DFT results

| Compound | Symmetry | Case | Functional | Result |
|---|---|---|---|---|
| tetragonal CuF<sub>3</sub>K | #140 | - | r2SCAN shifted to the HSE06 gap | refractive index in the long-wavelength limit 1.65; high-frequency relative permittivity 2.71; n(589 nm) 1.69; birefringence in the long-wavelength limit 0.026; birefringence Δn at 589 nm 0.043; Abbe number (ν<sub>d</sub>) 17 |
| GeMoO<sub>6</sub>V | #7 | - | HSE | calculated minimum direct band gap 1.47 eV |
| AgRuSbO6 | C2/c | - | r²SCAN | bulk/shear modulus ratio 2.51; longitudinal elastic wave velocity (v<sub>l</sub>) 4.99 km s⁻¹; transverse sound velocity 2.55 km s⁻¹; average speed of sound 2.85 km s⁻¹; Debye temperature 366 K; amorphous limit of the lattice thermal conductivity 1.0 W m⁻¹ K⁻¹ |
| Eu<sub>2</sub>InO<sub>7</sub>Sb | #74 | 121Sb Mössbauer spectrum | r²SCAN | Sb isomer shift relative to InSb 8.01 mm/s; Sb quadrupole interaction eQV_zz -5.13 mm/s; electric field gradient V<sub>zz</sub> at Sb 11.7 ×10²¹ V/m²; (V<sub>xx</sub> − V<sub>yy</sub>)/V<sub>zz</sub> at the Sb site 0.37 |